Simulation summary

- amorphous Al₂O₃ between (0001)-oriented ruthenium electrodes, interface 2: r2SCAN (remark: one small model of the interface) n_Ru-Al (areal density of electrode-to-oxide bonds) 8.4 per nm², mean electrode-to-oxide Ru-Al bond length 2.74 angstrom, n_Ru-O (areal density of electrode-to-oxide bonds) 7.4 per nm², mean electrode-to-oxide Ru-O bond length 2.18 angstrom